Simulation summary

RhTe<sub>2</sub>S<sub>6</sub> in #12; r²SCAN+rVV10; interband ε2 (3 eV): 15; interband ε2 (5 eV): 11
Ta<sub>3</sub>CrAl<sub>2</sub>C<sub>2</sub> in #156; r2SCAN; electrons per atom (filled shells, C 2p): 3.3; band centre from the Fermi level (filled shells, C 2p): -5.01 eV
Ag<sub>2</sub>PbPuBr<sub>8</sub> in #2; r²SCAN+U; nearest neighbours (Ag–Br): 2.61 Å; nearest neighbours (Pu–Br): 2.75 Å; nearest neighbours (Pb–Br): 3.00 Å
Ti<sub>6</sub>ZnSn in #187, 119Sn Mössbauer spectrum; r2SCAN; isomer shift against CaSnO3 or SnO2 (Sn): 1.49 mm/s; quadrupole splitting (Sn): -0.07 mm/s; field gradient Vzz (Sn): 0.80 ×10²¹ V/m²; field gradient's asymmetry (Sn): 0.00